When As substituting for Si at the Σ7 (321)[-111] symmetric tilt grain boundary in diamond-cubic Si (substituting on the most compressed Si site, charge 0, one solute atom per 1.66 nm²) is calculated with r²SCAN (remark: not checked against measurements; a carrier is delocalized, so it depends on the cell's size), the impurity segregation energy with respect to the substitutional position in bulk Si (negative = attractive) is -0.11 eV.